Calculated properties

Crystal  Symmetry  Functional  Magnetic moment per atom [Bohr magnetons per atom]
monoclinic Sr6PdP2N  #14  r2SCAN+rVV10  0.00